DFT results

AlN(0001) with 3/4 ML of F (1 ML = one per top-layer Al atom), surface Al atom (bonded to F and 3 N; 1.7 Å below the adsorbate-free surface's top heavy atom) beside reacted AlMe2Cl (split into C2H6Al (on Al and F) and Cl (on Al)), coverage 1.00 per nm²
functional: r2SCAN ΔSCF on r2SCAN+rVV10 geometries
remark: its lab check passed, but had no case like this; the slab has an unscreened polarization field; the slab's own field lowers the top's lines by roughly 0.55 eV against the substrate's; its calibration, in a metal, may not carry over; other products may be lower
Al 2p3/2 BE (vs. E_vac of the adsorbate-free surface, one-point calibration to experiment): 79.72 eV